Formula; Symmetry; Functional; Result
Ti4Pd4Zn; I4/mmm; r2SCAN; "interband ε2 (0.5 eV) 65; interband ε2 (0.75 eV) 59; interband ε2 (1 eV) 47; interband ε2 (1.25 eV) 31; interband ε2 (1.5 eV) 24; interband ε2 (2 eV) 23"
Au1 Hf1 Mg1 Zn1; F-43m, no. 216; r2SCAN; "interband ε2 (3 eV) 11; interband ε2 (5 eV) 6.6"
Cu1 In1 Pt2; P4/mmm, no. 123; r2SCAN; "interband ε2 (0.5 eV) 61; interband ε2 (0.75 eV) 81; interband ε2 (1 eV) 36; interband ε2 (1.25 eV) 22; interband ε2 (1.5 eV) 22; interband ε2 (2 eV) 18"
Bi1 N3 Sc4; P63/mmc, no. 194; r2SCAN; "interband ε2 (3 eV) 3.7; interband ε2 (5 eV) 7.5"
Al3 Au1 Fe2; P4/mmm, no. 123; r2SCAN; "interband ε2 (0.5 eV) 47; interband ε2 (0.75 eV) 40; interband ε2 (1 eV) 36; interband ε2 (1.25 eV) 30; interband ε2 (1.5 eV) 30; interband ε2 (2 eV) 20"
Mg2 Rh1 Sc1; Cmcm, no. 63; r2SCAN; "interband ε2 (0.5 eV) 83; interband ε2 (0.75 eV) 46; interband ε2 (1 eV) 25; interband ε2 (1.25 eV) 20; interband ε2 (1.5 eV) 17; interband ε2 (2 eV) 13"
Ga3 Ni1; Cmcm, no. 63; r2SCAN; "interband ε2 (0.5 eV) 44; interband ε2 (0.75 eV) 49; interband ε2 (1 eV) 48; interband ε2 (1.25 eV) 50; interband ε2 (1.5 eV) 42; interband ε2 (2 eV) 35"
Mg3 Pd1 Zn1; C2/m, no. 12; r2SCAN; "interband ε2 (3 eV) 7.1; interband ε2 (5 eV) 2.9"